Calculated properties

Calculations on Ni2Co3Ru5 (#38) with DFT-r2SCAN (remark: doubtful: it includes the strain energy of another functional's geometry) yield a formation energy referenced to the I4/mmm phases of NiRu4 and NiCo4 of 104.5 meV atom⁻¹.